First-principles data

1. BeZnSe2 in R3m, +0.5% biaxial strain in the (0001) plane: r2SCAN (remark: doubtful) conduction-band effective mass 0.18 mₑ
2. half-Heusler SnNiTi, at a pressure of 7.5 GPa: PBEsol conduction-band effective mass 0.71 mₑ [observed: SnNiTi (half-Heusler, F-43m): electron mass 1.9 m_e (polycrystal, 1.3e+19 carriers per cm³, 298 K, density-of-states, derived from Seebeck coefficient and carrier density, minor Ti6Sn5 and Sn phases, Seebeck and Hall)]
3. MgCN2 in No. 166, +1.2% equibiaxial strain in (0001): PBEsol conduction-band effective mass 0.94 mₑ
4. layered CoLiO2, -3% equibiaxial strain in (10-10): WC conduction-band effective mass 1.50 mₑ
5. hexagonal La2O2S, +3% equibiaxial strain in (0001): PBE conduction-band effective mass 1.05 mₑ
6. AlScN2 in No. 115, +0.75% equibiaxial strain in (100): PBE conduction-band effective mass 0.64 mₑ
7. antifluorite Li2Te, under uniaxial strain of +2.4% in the [111] direction: LDA conduction-band effective mass 0.35 mₑ
8. GaBPSb in No. 156, +2% equibiaxial strain in (0001): GLLB-SC conduction-band effective mass 0.26 mₑ
9. Al2GaPAs2 in No. 156: PBEsol+D3(BJ) conduction-band effective mass 0.33 mₑ
10. AlGaP2 in No. 115, (110) plane strained biaxially by +3.6%, remaining dimensions unchanged: PBE (remark: doubtful) conduction-band effective mass 0.19 mₑ
11. zinc blende InP in No. 216, at a pressure of 4 GPa: PBEsol+D3(BJ) conduction-band effective mass 0.08 mₑ [observed: InP (zincblende, F-43m) at ambient pressure: electron mass 0.08 m_e (298 K)]
12. ceria (CeO2) in Fm-3m, +1.5% biaxial strain in the (001) plane: WC (remark: doubtful) conduction-band effective mass 3.40 mₑ
13. rock salt CsF in No. 225, -3% equibiaxial strain in (001): r2SCAN conduction-band effective mass 0.58 mₑ
14. lithium niobite (NbLiO2), at a pressure of 8 GPa: optB86b-vdW conduction-band effective mass 1.58 mₑ
15. TiSiO4 in I-4, on the lattice of GeSiO4: LDA+U (remark: doubtful) conduction-band effective mass 3.66 mₑ
16. TaNaN2 in No. 166: PW91+SOC conduction-band effective mass 0.61 mₑ
17. GaBP2 in No. 115: PBEsol (remark: doubtful: the gap is so narrow that the bands may be inverted) conduction-band effective mass 0.25 mₑ
18. zinc-blende AlAs in F-43m, +1% biaxial strain in the (111) plane: MS2 conduction-band effective mass 0.33 mₑ [observed: unstrained AlAs (zincblende, F-43m): electron mass 0.35 m_e (X minimum)]
19. SnGeO4 in No. 65: LDA conduction-band effective mass 0.18 mₑ
20. sphalerite ZnSe, at a pressure of 1.5 GPa: PBE conduction-band effective mass 0.09 mₑ [observed: ZnSe (zincblende, F-43m) at ambient pressure: electron mass 0.14 m_e]
21. AlBP2 in No. 115, at a pressure of 5 GPa: r2SCAN conduction-band effective mass 0.44 mₑ
22. HfZrO4 in No. 88: SCAN conduction-band effective mass 0.86 mₑ
23. rock salt LiCl in No. 225: PBEsol conduction-band effective mass 0.46 mₑ
24. CdMgSe2 in No. 166: GLLB-SC conduction-band effective mass 0.26 mₑ
25. zinc blende BP in No. 216, [110], [001] shear strain component = +3.38%: r2SCAN+D4 conduction-band effective mass 0.32 mₑ [observed: unstrained BP (zincblende, F-43m): electron mass 0.67 m_e (300 K)]
26. ZnCd2SeTe2 in No. 119: WC conduction-band effective mass 0.05 mₑ
27. rock salt CaSe in No. 225, at a pressure of 6 GPa: PBEsol conduction-band effective mass 0.33 mₑ
28. rock salt BaTe, under uniaxial strain of +1.5% in the [110] direction: PBE+D3(BJ) (remark: doubtful) conduction-band effective mass 0.37 mₑ
29. anatase TiO2 in I41/amd, +1% biaxial strain in the (001) plane: PBE conduction-band effective mass 0.60 mₑ [observed: unstrained TiO2 (anatase, I41/amd): electron mass 1 m_e (smallest effective mass, slightly oxygen-deficient)]
30. YPS4 in No. 82: r2SCAN conduction-band effective mass 1.36 mₑ
31. tetragonal GeS2 in No. 122: rSCAN conduction-band effective mass 1.02 mₑ
32. zinc blende GaP in No. 216, at a pressure of 0.5 GPa: PBE conduction-band effective mass 0.31 mₑ [observed: GaP (zincblende, F-43m) at ambient pressure: electron mass 0.35 m_e (X minimum)]